First-principles data

| compound | space group | case | observed | functional | electron-phonon coupling constant λ | electrons' mean free path at 300 K [nm] |
|---|---|---|---|---|---|---|
| C54-titanium disilicide | - | ε_[010] = -0.75%, uniaxial | - | DFT (PBEsol) | 0.267 | 12.61 |
| Pt3Zn | Pm-3m | on the lattice of Pt3Sn | - | DFT (PBEsol) | 0.737 | 3.443 |
| cubic Zr4CN3 | Pm-3m, no. 221 | - | - | r2SCAN meta-GGA | 0.643 | 5.981 |
| silver | - | - | electron–phonon coupling constant 0.1 (point-contact (transport-like) lambda, free-electron model, point-contact spectroscopy) | r2SCAN meta-GGA | 0.140 | 49.50 |
| rock-salt hafnium carbide | Fm-3m, no. 225 | - | - | r2SCAN meta-GGA | 0.190 | 24.57 |
| Li | Fm-3m | - | Li (phase not stated): electron–phonon coupling constant 0.41 (empirical, from tunnelling, Tc and specific heat) | r2SCAN meta-GGA | 0.370 | 11.88 |